First-principles data

[PBEsol] (100) FeCuCa2O3S surface (P4/nmm), 7.5 Å slab: net magnetic moment μ = 0.54 μB/atom